single Cu adatom at a B-type step on Cu(111) with Mg in every other edge site by transition-state theory on RPBE with r2SCAN+rVV10's prefactor (remark: the same calculation in r2SCAN+rVV10 missed its lab check on barriers; the adatom is metastable, as it's lower once it enters or rearranges the surface; the added element's arrangement is assumed) → rate per path of hopping on the terrace (25 °C) 7.4e+10 s⁻¹
isolated Mo atom adsorbed at the B-type ledge of Rh(111) (triangular microfacet geometry) by transition-state theory on RPBE with PBEsol's prefactor (remark: the same calculation in r2SCAN+rVV10 missed its lab check on barriers; the adatom is metastable, as it's lower once it enters or rearranges the surface) → rate per path of hopping on the terrace (25 °C) 530000 s⁻¹, rate per path of hopping on the terrace (100 °C) 1.2e+07 s⁻¹, rate per path of hopping on the terrace (250 °C) 4.5e+08 s⁻¹, rate per path of hopping on the terrace (400 °C) 3.3e+09 s⁻¹